First-principles data

Compound & Space group & Case & Theory & Energy released on H$_{2}$ uptake [eV per molecule] & Gravimetric H$_{2}$ uptake in the first step [%] \\
\hline
Gd3 Ni2 & R$\bar{3}$ & species: H2 & r²SCAN & 2.20 & 0.34 \\